Formula	Symmetry	System	Functional	Remark	Result
BaMn3Co8Ge3As2	P-4m2	-	r2SCAN	-	D_calc 7.63 g/cm3; energy above the lowest-energy combination of other phases 91 meV/atom; cohesion energy 4.23 eV per atom; DOS at EF 0.42 per eV per atom
Pd5Pb	P6/mmm	-	r2SCAN	-	D_calc 11.47 g/cm3; energy above the lowest-energy combination of other phases 208 meV/atom; cohesion energy 3.89 eV per atom; DOS at EF 0.86 per eV per atom
aluminium tetraoxycarbide (Al₄CO₄)	Cmc2₁	-	r²SCAN+rVV10	-	total magnetic moment per atom 0.00 Bohr magnetons per atom
Mg2 N4 Sb1 Sc1	C2/c	-	r²SCAN+rVV10	-	total magnetic moment per atom 0.00 Bohr magnetons per atom
lanthanum gold antimonide (La₂AuSb₄)	P4̄m2	-	PBEsol	-	volume 28.0 Å³ per atom
zirconium zinc gallium arsenide (ZrZnGa₂₂As₂₄)	Imm2	(100) surface	r2SCAN	on the ZrZnGa10As12 side of (100), next to As and Zr	Ea(H₂* dissociation, r2SCAN) 0.60 eV; r2SCAN E_act for surface dissociation of H₂ (gas-phase initial state) 0.24 eV; dissociative chemisorption energy of H₂ with fragments on neighbouring sites at the r²SCAN level -0.54 eV; r2SCAN saddle-point energy for H₂ dissociation 0.24 eV
HfFeCo	Imma	-	r²SCAN, from the Fermi surface	-	directionally averaged Drude plasma energy 3.68 eV
zirconium tungsten aluminum carbide (Zr₂₈WAl₁₃C₁₄)	P6̄	-	r2SCAN	-	calculated bandgap energy 0.00 eV